Computed values

Compound & Symmetry & Theory & Sizes of spin moments (with spin-orbit coupling, Ag) [μB] & Sizes of spin moments (with spin-orbit coupling, Ir) [μB] \\
\hline
Ag1 Ge1 Ir1 O6 & C2/c, No. 15 & r2SCAN & 0.29 & 0.74 \\